Simulation summary

compound, case, theory, remark, result
amorphous SiO2 bearing 2.1 trimethylsiloxy groups and 2.1 OH groups per nm², "etch step (*O)3Si(OH) + HF(g) + HF(g) → (*O)3SiF + HF(g) + H2O(g) (HF replacing OH, with a second HF as the proton's relay), Si site, reactant r(Si-O) = 1.60, 1.61, 1.62, 1.65 Å, rupture of the 1.62 Å bond, A_cell = 1.45 nm²", transition-state theory on HSE06-D3(BJ)//r2SCAN+rVV10, r2SCAN+rVV10 missed its lab check on barriers; one patch of a glass that a learned potential made; one site of one small amorphous model, "log10 of the rate constant of crossing the barrier in s⁻¹ (from the adsorbed state, 25 °C) -5.7; log10 of the rate constant of crossing the barrier in s⁻¹ (from the adsorbed state, 250 °C) 2.1; log10 of the rate constant of crossing the barrier in s⁻¹ (from the adsorbed state, 600 °C) 6.3"
"amorphous Si2N2O with 1.7 NH2, 3.4 OH and 3.4 NH per nm²", "reaction NH2* + H2O → OH* + NH3 (surface group's replacement), 1.18 nm² cell", transition-state theory on rev-vdW-DF2//r2SCAN+rVV10, not checked against measurements; its edge-sharing tetrahedra may be unusually reactive; one patch of a glass that a learned potential made, "log10 of the rate constant of crossing the barrier in s⁻¹ (from the adsorbed state, 300 °C) 3.4; log10 of the rate constant of crossing the barrier in s⁻¹ (from the adsorbed state, 400 °C) 4.7"
β-Si3N4(0001) with 6.0 × 10¹⁴ OH/cm² and 6.0 × 10¹⁴ NH/cm², "etch step (*N)2(*NH)Si(OH) + HF(g) + NH3(g) → (*N)2(*NH)SiF + H2O(g) + NH3(g) (HF replacing OH, with NH3 as the proton's relay), 1.50 nm² surface cell", transition-state theory on HSE06-D3(BJ)//r2SCAN+rVV10 with a CCSD(T) cluster correction, "r2SCAN+rVV10 missed its lab check on barriers; a higher saddle may lie on the way; a lower path may exist; a proton is already shared or passed in the adsorbed state; the saddle covers only a later part of the step; the surface is metastable, as it has a lower form", "log10 of the rate constant of crossing the barrier in s⁻¹ (from the adsorbed state, 25 °C) -12.4; log10 of the rate constant of crossing the barrier in s⁻¹ (from the adsorbed state, 250 °C) -1.6; log10 of the rate constant of crossing the barrier in s⁻¹ (from the adsorbed state, 600 °C) 4.2"
otherwise unpassivated Ge(001)-(2×1), "reaction C3H7* → H* + C3H6(g) (β-hydride elimination; the group's β H atom goes to a surface Ge atom that is two bonds from its site) at the two atoms of one dimer (Ge-C3H7 and Ge-H), 2.56 nm² surface cell", transition-state theory on RPBE//r2SCAN+rVV10, not checked against measurements, log10 of the rate constant of crossing the barrier in s⁻¹ (300 °C) 0.3; log10 of the rate constant of crossing the barrier in s⁻¹ (400 °C) 2.2; log10 of the rate constant of crossing the barrier in s⁻¹ (500 °C) 3.6
a-Al2O3 with a surface fluorine concentration of 7.2 at./nm², "etch step *AlF + *O + HF(g) + HF(g) → *AlF-F + *O-H + HF(g) (HF splitting its H-F bond over AlF and O, with a second HF as the proton's relay), one Al at the site, coordinated before reaction to one F (1.78 Å) and four O (1.80, 1.88, 1.88, 1.88 Å), cell area 1.11 nm²", transition-state theory on rev-vdW-DF2//r2SCAN+rVV10, "not checked against measurements; a higher saddle may lie on the way; a lower path may exist; one patch of a glass that a learned potential made; one site of one small amorphous model; the products lie above the transition state; the surface is metastable, as it has a lower form", "log10 of the rate constant of crossing the barrier in s⁻¹ (from the adsorbed state, 25 °C) 4.6; log10 of the rate constant of crossing the barrier in s⁻¹ (from the adsorbed state, 250 °C) 8.0; log10 of the rate constant of crossing the barrier in s⁻¹ (from the adsorbed state, 600 °C) 9.9"
"GaAs(100)-(2×2), ending in As dimers with one H each", "etch step *Ga + *AsH + HF(g) + HF(g) → *Ga-F + *AsH-H + HF(g) (HF splitting its H-F bond over Ga and AsH, with a second HF as the proton's relay), 1.28 nm² cell", transition-state theory on ωB97M-V//r2SCAN+rVV10, not checked against measurements, "log10 of the rate constant of crossing the barrier in s⁻¹ (from the adsorbed state, 25 °C) -5.4; log10 of the rate constant of crossing the barrier in s⁻¹ (from the adsorbed state, 250 °C) 2.1; log10 of the rate constant of crossing the barrier in s⁻¹ (from the adsorbed state, 600 °C) 6.1"
hydroxylated hexagonal La2O3(0001) at a coverage of 10.0 OH per nm², "reaction OH* + H2O2 → OOH* + H2O (surface group's replacement), 1.20 nm² surface cell", transition-state theory on RPBE//r2SCAN+rVV10, not checked against measurements; a higher saddle may lie on the way; the barrier may be largely the molecule's release from another site; the product isn't quite the equation's, "log10 of the rate constant of crossing the barrier in s⁻¹ (from the adsorbed state, 100 °C) 8.6; log10 of the rate constant of crossing the barrier in s⁻¹ (from the adsorbed state, 200 °C) 9.5; log10 of the rate constant of crossing the barrier in s⁻¹ (from the adsorbed state, 300 °C) 10.2; log10 of the rate constant of crossing the barrier in s⁻¹ (from the adsorbed state, 400 °C) 10.6"
Si0.5Ge0.5(100)(2×1) with two H per dimer (one on each atom), "etch step (*Ge)2(*GeH)Si(OH) + H2O(g) → (*Ge)2Si(OH)2 + *GeH2 (H2O breaking the Si-Ge dimer bond), at the Si atom initially bonded to one O (1.66 Å) and three Ge (2.39, 2.39, 2.46 Å), 2.46 Å bond cleaved, 1.22 nm² surface cell", transition-state theory on r2SCAN+rVV10, this method missed its lab check on barriers; one random arrangement of the alloy, "log10 of the rate constant of crossing the barrier in s⁻¹ (from the adsorbed state, 25 °C) -8.4; log10 of the rate constant of crossing the barrier in s⁻¹ (from the adsorbed state, 250 °C) 0.2; log10 of the rate constant of crossing the barrier in s⁻¹ (from the adsorbed state, 600 °C) 4.8"
clean GaN(10-10) surface with one substitutional silicon atom at the nearest like top-layer site not directly bonded to the reacting site, "reaction NH3(g) → NH2* + H* (dissociative adsorption; NH2 goes to the Ga atom and H to the N atom) at two bonded surface atoms (bare Ga and bare N), 1.32 nm² surface cell", transition-state theory on r2SCAN+rVV10, this method missed its lab check on barriers; the adsorbed state is at another site, "log10 of the rate constant of crossing the barrier in s⁻¹ (from the adsorbed state, 700 °C) 8.2; log10 of the rate constant of crossing the barrier in s⁻¹ (from the adsorbed state, 900 °C) 9.1; log10 of the rate constant of crossing the barrier in s⁻¹ (from the adsorbed state, 1100 °C) 9.8"
Cl/Ge(001)-(2×1), "reaction SiH2(g) + Cl* → SiH2Cl* (insertion in a surface bond) at a surface Sn atom next to Ge, 2.56 nm² surface cell", transition-state theory on RPBE//r2SCAN+rVV10, not checked against measurements; a lower path may exist, "log10 of the rate constant of crossing the barrier in s⁻¹ (from the adsorbed state, 300 °C) 9.2; log10 of the rate constant of crossing the barrier in s⁻¹ (from the adsorbed state, 400 °C) 9.7; log10 of the rate constant of crossing the barrier in s⁻¹ (from the adsorbed state, 500 °C) 10.0"
Si(100)-2×1 fully terminated by H–Si–Si–H dimers, "reaction Si-H* + LaCp3 → Si-La(C5H5)2* + CpH (ligand exchange on a hydrogen-ended surface), 1.18 nm² supercell", transition-state theory on r2SCAN+rVV10, not checked against measurements; the products lie above the transition state, "log10 of the rate constant of crossing the barrier in s⁻¹ (from the adsorbed state, 100 °C) -3.5; log10 of the rate constant of crossing the barrier in s⁻¹ (from the adsorbed state, 200 °C) -0.5; log10 of the rate constant of crossing the barrier in s⁻¹ (from the adsorbed state, 300 °C) 1.5; log10 of the rate constant of crossing the barrier in s⁻¹ (from the adsorbed state, 400 °C) 2.9"
"hydroxylated In2O3 (bixbyite) (111), 3.4 bridging OH/nm^2", "reaction O-H* + O-InCl2* → (O)2InCl* + HCl (later ligand exchange; following O-H* + InCl3 → O-InCl2* + HCl; the grafted In is bonded to one O and one OH of the surface), 1.78 nm² surface cell", transition-state theory on HSE06-D3(BJ)//r2SCAN+rVV10, r2SCAN+rVV10 missed its lab check on barriers; the products lie above the transition state, log10 of the rate constant of crossing the barrier in s⁻¹ (100 °C) -18.2; log10 of the rate constant of crossing the barrier in s⁻¹ (200 °C) -11.6; log10 of the rate constant of crossing the barrier in s⁻¹ (300 °C) -7.2; log10 of the rate constant of crossing the barrier in s⁻¹ (400 °C) -4.1
"hydroxylated anatase TiO2(001), with 4.7 terminal OH per nm²", "reaction O-H* + Si2Cl6 → O-Si(SiCl3)Cl2* + HCl (first ligand exchange; SiCl3 = trichlorosilyl), 1.28 nm² cell", transition-state theory on ωB97M-V//r2SCAN+rVV10, r2SCAN+rVV10 missed its lab check on barriers; other bonds change too; the saddle may be that of another motion, "log10 of the rate constant of crossing the barrier in s⁻¹ (from an intermediate, 300 °C) 8.6; log10 of the rate constant of crossing the barrier in s⁻¹ (from an intermediate, 400 °C) 9.3"